Computed values

lanthanum interstitial in amorphous Ta75Si25, relaxation started from the biggest holes in the network, averaged over sites by r2SCAN (remark: a learned potential made the glass) → Bader partial charge of lanthanum at rest, not at the saddle point 0.79 e, volume enclosed by the zero-flux surfaces around La at its equilibrium site 19.9 Å^3, magnetic moment of La at rest 0 μB, d_min(La–X) at rest, X = any neighbouring atom 2.77 Å
tetragonal intermetallic Ru2Al3 (No. 139), La diffusion by exchange with a vacancy, occupying the Al lattice site, associated with a missing Al atom by r2SCAN → Bader charge of La in the lowest-energy configuration 0.86 e, magnetic moment of the lanthanum atom in the minimum-energy configuration 0 μB, relaxation volume Ω_rel of the lowest-energy state 7.5 Å^3, minimum La-Ru distance in the ground state 2.44 Å, minimum La-Al distance in the ground state 2.80 Å